First-principles data

Within r2SCAN meta-GGA, wurtzite-type ZnO with cadmium substituted on 8.33% of the cation sites ((0001) film, -1% biaxial strain, Zn₄₄Cd₄O₄₈ SQS cell, homogeneous polarization switching via the h-BN-like structure) (remark: the same calculation in r2SCAN+rVV10 missed its lab check; real films switch at far lower fields) is found to have an ideal coercive field from the steepest point of the switching energy profile, forward of 30.5 MV/cm and an intrinsic switching field from the maximum slope of the energy path, backward of 30.5 MV/cm.